Simulation summary

Compound & System & Theory & Remark & Result \\
\hline
gaseous HfCl(OEt) & name: chloro(ethoxo)hafnium & G0W0@ωB97X-D3(BJ)//ωB97X-D3(BJ) & not checked against measurements; the spin-orbit correction may lower a closed shell slightly too much & E$_{B}$ of occupied level 1 (numbered from the HOMO, degenerate levels grouped) 7.1 eV; E$_{B}$ of occupied level 2 (numbered from the HOMO, degenerate levels grouped) 11.4 eV; E$_{B}$ of occupied level 3 (numbered from the HOMO, degenerate levels grouped) 11.8 eV; E$_{B}$ of occupied level 4 (numbered from the HOMO, degenerate levels grouped) 12.4 eV; E$_{B}$ of occupied level 5 (numbered from the HOMO, degenerate levels grouped) 13.8 eV; E$_{B}$ of occupied level 6 (numbered from the HOMO, degenerate levels grouped) 14.1 eV \\
gaseous GeH2Ph & name: dihydrido(phenyl)germanium & G0W0@ωB97X-D3(BJ)//ωB97X-D3(BJ) & not checked against measurements & E$_{B}$ of occupied level 1 (numbered from the HOMO, degenerate levels grouped) 7.7 eV; E$_{B}$ of occupied level 2 (numbered from the HOMO, degenerate levels grouped) 9.4 eV; E$_{B}$ of occupied level 3 (numbered from the HOMO, degenerate levels grouped) 9.8 eV; E$_{B}$ of occupied level 4 (numbered from the HOMO, degenerate levels grouped) 11.1 eV; E$_{B}$ of occupied level 5 (numbered from the HOMO, degenerate levels grouped) 11.9 eV; E$_{B}$ of occupied level 6 (numbered from the HOMO, degenerate levels grouped) 12.2 eV \\
gaseous SiH(NEt2) & name: (diethylamido)hydridosilicon & G0W0@ωB97X-D3(BJ)//ωB97X-D3(BJ) & - & E$_{B}$ of occupied level 1 (numbered from the HOMO, degenerate levels grouped) 8.5 eV; E$_{B}$ of occupied level 2 (numbered from the HOMO, degenerate levels grouped) 9.4 eV; E$_{B}$ of occupied level 3 (numbered from the HOMO, degenerate levels grouped) 11.8 eV; E$_{B}$ of occupied level 4 (numbered from the HOMO, degenerate levels grouped) 12.6 eV; E$_{B}$ of occupied level 5 (numbered from the HOMO, degenerate levels grouped) 12.9 eV; E$_{B}$ of occupied level 6 (numbered from the HOMO, degenerate levels grouped) 13.4 eV \\
gaseous PdCpH & name: (cyclopentadienyl)hydridopalladium & G0W0@ωB97X-D3(BJ)//ωB97X-D3(BJ) & not checked against measurements & E$_{B}$ of occupied level 1 (numbered from the HOMO, degenerate levels grouped) 7.6 eV; E$_{B}$ of occupied level 2 (numbered from the HOMO, degenerate levels grouped) 8.4 eV; E$_{B}$ of occupied level 3 (numbered from the HOMO, degenerate levels grouped) 9.7 eV; E$_{B}$ of occupied level 4 (numbered from the HOMO, degenerate levels grouped) 10.5 eV; E$_{B}$ of occupied level 5 (numbered from the HOMO, degenerate levels grouped) 10.6 eV; E$_{B}$ of occupied level 6 (numbered from the HOMO, degenerate levels grouped) 12.0 eV \\
gaseous FeOF2 & name: difluorooxoiron & G0W0@ωB97X-D3(BJ)//ωB97X-D3(BJ) & not checked against measurements & E$_{B}$ of occupied level 1 (numbered from the HOMO, degenerate levels grouped) 12.1 eV; E$_{B}$ of occupied level 2 (numbered from the HOMO, degenerate levels grouped) 12.9 eV; E$_{B}$ of occupied level 3 (numbered from the HOMO, degenerate levels grouped) 13.0 eV; E$_{B}$ of occupied level 4 (numbered from the HOMO, degenerate levels grouped) 13.7 eV; E$_{B}$ of occupied level 5 (numbered from the HOMO, degenerate levels grouped) 14.1 eV; E$_{B}$ of occupied level 6 (numbered from the HOMO, degenerate levels grouped) 14.3 eV \\
gaseous InH2(NHtBu) & name: (tert-butylamido)dihydridoindium & G0W0@ωB97X-D3(BJ)//ωB97X-D3(BJ) & - & E$_{B}$ of occupied level 1 (numbered from the HOMO, degenerate levels grouped) 8.4 eV \\
gaseous HF & name: hydrogen fluoride & G0W0@ωB97X-D3(BJ)//ωB97X-D3(BJ) & - & E$_{B}$ of occupied level 1 (numbered from the HOMO, degenerate levels grouped) 16.0 eV; E$_{B}$ of occupied level 2 (numbered from the HOMO, degenerate levels grouped) 19.9 eV \\
gaseous ZnMe(nPr) & name: methyl(propyl)zinc & G0W0@ωB97X-D3(BJ)//ωB97X-D3(BJ) & - & E$_{B}$ of occupied level 1 (numbered from the HOMO, degenerate levels grouped) 9.1 eV \\
gaseous AlMe(acac) & name: (acetylacetonato)(methyl)aluminium & G0W0@ωB97X-D3(BJ)//ωB97X-D3(BJ) & not checked against measurements & E$_{B}$ of occupied level 1 (numbered from the HOMO, degenerate levels grouped) 6.4 eV; E$_{B}$ of occupied level 2 (numbered from the HOMO, degenerate levels grouped) 9.5 eV; E$_{B}$ of occupied level 3 (numbered from the HOMO, degenerate levels grouped) 10.2 eV; E$_{B}$ of occupied level 4 (numbered from the HOMO, degenerate levels grouped) 10.6 eV; E$_{B}$ of occupied level 5 (numbered from the HOMO, degenerate levels grouped) 10.8 eV; E$_{B}$ of occupied level 6 (numbered from the HOMO, degenerate levels grouped) 12.4 eV \\
gaseous AlCl(NH3) & name: amminechloroaluminium & G0W0@ωB97X-D3(BJ)//ωB97X-D3(BJ) & - & E$_{B}$ of occupied level 1 (numbered from the HOMO, degenerate levels grouped) 7.7 eV \\
gaseous MnCp(C2H4)(CO)2 & name: dicarbonyl(cyclopentadienyl)(ethylene)manganese & G0W0@ωB97X-D3(BJ)//ωB97X-D3(BJ) & not checked against measurements & E$_{B}$ of occupied level 1 (numbered from the HOMO, degenerate levels grouped) 7.6 eV; E$_{B}$ of occupied level 2 (numbered from the HOMO, degenerate levels grouped) 7.7 eV; E$_{B}$ of occupied level 3 (numbered from the HOMO, degenerate levels grouped) 9.5 eV; E$_{B}$ of occupied level 4 (numbered from the HOMO, degenerate levels grouped) 10.3 eV; E$_{B}$ of occupied level 5 (numbered from the HOMO, degenerate levels grouped) 12.6 eV; E$_{B}$ of occupied level 6 (numbered from the HOMO, degenerate levels grouped) 12.9 eV \\
gaseous RuOCl3 & name: trichlorooxoruthenium & G0W0@ωB97X-D3(BJ)//ωB97X-D3(BJ) & not checked against measurements & E$_{B}$ of occupied level 1 (numbered from the HOMO, degenerate levels grouped) 10.2 eV; E$_{B}$ of occupied level 2 (numbered from the HOMO, degenerate levels grouped) 10.4 eV; E$_{B}$ of occupied level 3 (numbered from the HOMO, degenerate levels grouped) 11.7 eV; E$_{B}$ of occupied level 4 (numbered from the HOMO, degenerate levels grouped) 12.0 eV; E$_{B}$ of occupied level 5 (numbered from the HOMO, degenerate levels grouped) 12.3 eV; E$_{B}$ of occupied level 6 (numbered from the HOMO, degenerate levels grouped) 12.9 eV \\
gaseous CoF(CO) & name: carbonylfluorocobalt & G0W0@ωB97X-D3(BJ)//ωB97X-D3(BJ) & not checked against measurements & E$_{B}$ of occupied level 1 (numbered from the HOMO, degenerate levels grouped) 9.2 eV; E$_{B}$ of occupied level 2 (numbered from the HOMO, degenerate levels grouped) 9.6 eV; E$_{B}$ of occupied level 3 (numbered from the HOMO, degenerate levels grouped) 10.6 eV; E$_{B}$ of occupied level 4 (numbered from the HOMO, degenerate levels grouped) 11.1 eV; E$_{B}$ of occupied level 5 (numbered from the HOMO, degenerate levels grouped) 12.0 eV; E$_{B}$ of occupied level 6 (numbered from the HOMO, degenerate levels grouped) 12.7 eV \\
gaseous ScF2 & name: scandium difluoride & G0W0@ωB97X-D3(BJ)//ωB97X-D3(BJ) & not checked against measurements & E$_{B}$ of occupied level 1 (numbered from the HOMO, degenerate levels grouped) 7.0 eV; E$_{B}$ of occupied level 2 (numbered from the HOMO, degenerate levels grouped) 14.1 eV; E$_{B}$ of occupied level 3 (numbered from the HOMO, degenerate levels grouped) 14.3 eV; E$_{B}$ of occupied level 4 (numbered from the HOMO, degenerate levels grouped) 14.6 eV; E$_{B}$ of occupied level 5 (numbered from the HOMO, degenerate levels grouped) 14.9 eV; E$_{B}$ of occupied level 6 (numbered from the HOMO, degenerate levels grouped) 34.5 eV \\
gaseous IF & name: iodine monofluoride & G0W0@ωB97X-D3(BJ)//ωB97X-D3(BJ) & - & E$_{B}$ of occupied level 1 (numbered from the HOMO, degenerate levels grouped) 10.7 eV; E$_{B}$ of occupied level 2 (numbered from the HOMO, degenerate levels grouped) 15.7 eV; E$_{B}$ of occupied level 3 (numbered from the HOMO, degenerate levels grouped) 16.2 eV \\
gaseous TaCl5 & name: tantalum pentachloride & G0W0@ωB97X-D3(BJ)//ωB97X-D3(BJ) & not checked against measurements & E$_{B}$ of occupied level 1 (numbered from the HOMO, degenerate levels grouped) 11.5 eV; E$_{B}$ of occupied level 2 (numbered from the HOMO, degenerate levels grouped) 11.9 eV; E$_{B}$ of occupied level 3 (numbered from the HOMO, degenerate levels grouped) 12.5 eV; E$_{B}$ of occupied level 4 (numbered from the HOMO, degenerate levels grouped) 13.3 eV; E$_{B}$ of occupied level 5 (numbered from the HOMO, degenerate levels grouped) 14.1 eV; E$_{B}$ of occupied level 6 (numbered from the HOMO, degenerate levels grouped) 14.4 eV \\
gaseous TaCl4(NiPr2) & name: tetrachloro(diisopropylamido)tantalum & G0W0@ωB97X-D3(BJ)//ωB97X-D3(BJ) & not checked against measurements & E$_{B}$ of occupied level 1 (numbered from the HOMO, degenerate levels grouped) 9.5 eV; E$_{B}$ of occupied level 2 (numbered from the HOMO, degenerate levels grouped) 10.4 eV; E$_{B}$ of occupied level 3 (numbered from the HOMO, degenerate levels grouped) 11.0 eV; E$_{B}$ of occupied level 4 (numbered from the HOMO, degenerate levels grouped) 11.5 eV; E$_{B}$ of occupied level 5 (numbered from the HOMO, degenerate levels grouped) 11.8 eV; E$_{B}$ of occupied level 6 (numbered from the HOMO, degenerate levels grouped) 12.3 eV \\
gaseous PI3 & name: phosphorus triiodide & G0W0@ωB97X-D3(BJ)//ωB97X-D3(BJ) & - & E$_{B}$ of occupied level 1 (numbered from the HOMO, degenerate levels grouped) 9.2 eV; E$_{B}$ of occupied level 2 (numbered from the HOMO, degenerate levels grouped) 9.5 eV; E$_{B}$ of occupied level 3 (numbered from the HOMO, degenerate levels grouped) 9.7 eV; E$_{B}$ of occupied level 4 (numbered from the HOMO, degenerate levels grouped) 10.6 eV; E$_{B}$ of occupied level 5 (numbered from the HOMO, degenerate levels grouped) 12.2 eV; E$_{B}$ of occupied level 6 (numbered from the HOMO, degenerate levels grouped) 13.0 eV \\
gaseous Se(OH)(OEt) & name: ethoxo(hydroxo)selenium & G0W0@ωB97X-D3(BJ)//ωB97X-D3(BJ) & - & E$_{B}$ of occupied level 1 (numbered from the HOMO, degenerate levels grouped) 8.9 eV; E$_{B}$ of occupied level 2 (numbered from the HOMO, degenerate levels grouped) 11.0 eV; E$_{B}$ of occupied level 3 (numbered from the HOMO, degenerate levels grouped) 11.6 eV; E$_{B}$ of occupied level 4 (numbered from the HOMO, degenerate levels grouped) 12.8 eV; E$_{B}$ of occupied level 5 (numbered from the HOMO, degenerate levels grouped) 13.3 eV; E$_{B}$ of occupied level 6 (numbered from the HOMO, degenerate levels grouped) 13.9 eV \\
gaseous InF(OH)2 & name: fluorodihydroxoindium & G0W0@ωB97X-D3(BJ)//ωB97X-D3(BJ) & - & E$_{B}$ of occupied level 1 (numbered from the HOMO, degenerate levels grouped) 11.9 eV \\
gaseous MoO2Cl(NEt2) & name: chloro(diethylamido)dioxomolybdenum & G0W0@ωB97X-D3(BJ)//ωB97X-D3(BJ) & not checked against measurements & E$_{B}$ of occupied level 1 (numbered from the HOMO, degenerate levels grouped) 9.7 eV; E$_{B}$ of occupied level 2 (numbered from the HOMO, degenerate levels grouped) 11.2 eV; E$_{B}$ of occupied level 3 (numbered from the HOMO, degenerate levels grouped) 11.5 eV; E$_{B}$ of occupied level 4 (numbered from the HOMO, degenerate levels grouped) 11.8 eV; E$_{B}$ of occupied level 5 (numbered from the HOMO, degenerate levels grouped) 12.6 eV; E$_{B}$ of occupied level 6 (numbered from the HOMO, degenerate levels grouped) 13.1 eV \\
gaseous TeI4 & name: tellurium tetraiodide & G0W0@ωB97X-D3(BJ)//ωB97X-D3(BJ) & - & E$_{B}$ of occupied level 1 (numbered from the HOMO, degenerate levels grouped) 8.7 eV \\
gaseous ScCl2(NiPr2) & name: dichloro(diisopropylamido)scandium & G0W0@ωB97X-D3(BJ)//ωB97X-D3(BJ) & not checked against measurements & E$_{B}$ of occupied level 1 (numbered from the HOMO, degenerate levels grouped) 8.6 eV; E$_{B}$ of occupied level 2 (numbered from the HOMO, degenerate levels grouped) 10.7 eV; E$_{B}$ of occupied level 3 (numbered from the HOMO, degenerate levels grouped) 11.1 eV; E$_{B}$ of occupied level 4 (numbered from the HOMO, degenerate levels grouped) 11.3 eV; E$_{B}$ of occupied level 5 (numbered from the HOMO, degenerate levels grouped) 11.7 eV; E$_{B}$ of occupied level 6 (numbered from the HOMO, degenerate levels grouped) 12.2 eV \\
gaseous NbF5(PMe3) & name: pentafluoro(trimethylphosphine)niobium & G0W0@ωB97X-D3(BJ)//ωB97X-D3(BJ) & not checked against measurements & E$_{B}$ of occupied level 1 (numbered from the HOMO, degenerate levels grouped) 10.4 eV; E$_{B}$ of occupied level 2 (numbered from the HOMO, degenerate levels grouped) 12.9 eV; E$_{B}$ of occupied level 3 (numbered from the HOMO, degenerate levels grouped) 13.7 eV; E$_{B}$ of occupied level 4 (numbered from the HOMO, degenerate levels grouped) 14.3 eV; E$_{B}$ of occupied level 5 (numbered from the HOMO, degenerate levels grouped) 14.3 eV; E$_{B}$ of occupied level 6 (numbered from the HOMO, degenerate levels grouped) 14.6 eV \\
gaseous SiMe2(OSiH3) & name: dimethyl(siloxo)silicon & G0W0@ωB97X-D3(BJ)//ωB97X-D3(BJ) & not checked against measurements & E$_{B}$ of occupied level 1 (numbered from the HOMO, degenerate levels grouped) 7.7 eV; E$_{B}$ of occupied level 2 (numbered from the HOMO, degenerate levels grouped) 10.8 eV; E$_{B}$ of occupied level 3 (numbered from the HOMO, degenerate levels grouped) 11.0 eV; E$_{B}$ of occupied level 4 (numbered from the HOMO, degenerate levels grouped) 11.7 eV; E$_{B}$ of occupied level 5 (numbered from the HOMO, degenerate levels grouped) 11.9 eV; E$_{B}$ of occupied level 6 (numbered from the HOMO, degenerate levels grouped) 12.1 eV \\
gaseous RuO2H & name: hydridodioxoruthenium & G0W0@ωB97X-D3(BJ)//ωB97X-D3(BJ) & not checked against measurements & E$_{B}$ of occupied level 1 (numbered from the HOMO, degenerate levels grouped) 10.3 eV; E$_{B}$ of occupied level 2 (numbered from the HOMO, degenerate levels grouped) 10.7 eV; E$_{B}$ of occupied level 3 (numbered from the HOMO, degenerate levels grouped) 11.0 eV; E$_{B}$ of occupied level 4 (numbered from the HOMO, degenerate levels grouped) 12.3 eV; E$_{B}$ of occupied level 5 (numbered from the HOMO, degenerate levels grouped) 12.5 eV; E$_{B}$ of occupied level 6 (numbered from the HOMO, degenerate levels grouped) 13.5 eV \\
gaseous ZrClBr2 & name: dibromochlorozirconium & G0W0@ωB97X-D3(BJ)//ωB97X-D3(BJ) & not checked against measurements & E$_{B}$ of occupied level 1 (numbered from the HOMO, degenerate levels grouped) 8.1 eV; E$_{B}$ of occupied level 2 (numbered from the HOMO, degenerate levels grouped) 11.1 eV; E$_{B}$ of occupied level 3 (numbered from the HOMO, degenerate levels grouped) 11.5 eV; E$_{B}$ of occupied level 4 (numbered from the HOMO, degenerate levels grouped) 11.9 eV; E$_{B}$ of occupied level 5 (numbered from the HOMO, degenerate levels grouped) 12.5 eV; E$_{B}$ of occupied level 6 (numbered from the HOMO, degenerate levels grouped) 12.5 eV \\
gaseous MoCl4(PMe3)2 & name: tetrachlorobis(trimethylphosphine)molybdenum & G0W0@ωB97X-D3(BJ)//ωB97X-D3(BJ) & not checked against measurements & E$_{B}$ of occupied level 1 (numbered from the HOMO, degenerate levels grouped) 8.1 eV; E$_{B}$ of occupied level 2 (numbered from the HOMO, degenerate levels grouped) 8.8 eV; E$_{B}$ of occupied level 3 (numbered from the HOMO, degenerate levels grouped) 9.6 eV; E$_{B}$ of occupied level 4 (numbered from the HOMO, degenerate levels grouped) 10.2 eV; E$_{B}$ of occupied level 5 (numbered from the HOMO, degenerate levels grouped) 10.6 eV; E$_{B}$ of occupied level 6 (numbered from the HOMO, degenerate levels grouped) 10.9 eV \\
gaseous TaCl5(PH3) & name: pentachloro(phosphine)tantalum & G0W0@ωB97X-D3(BJ)//ωB97X-D3(BJ) & not checked against measurements & E$_{B}$ of occupied level 1 (numbered from the HOMO, degenerate levels grouped) 10.8 eV; E$_{B}$ of occupied level 2 (numbered from the HOMO, degenerate levels grouped) 10.8 eV; E$_{B}$ of occupied level 3 (numbered from the HOMO, degenerate levels grouped) 11.5 eV; E$_{B}$ of occupied level 4 (numbered from the HOMO, degenerate levels grouped) 12.8 eV; E$_{B}$ of occupied level 5 (numbered from the HOMO, degenerate levels grouped) 13.2 eV; E$_{B}$ of occupied level 6 (numbered from the HOMO, degenerate levels grouped) 13.5 eV \\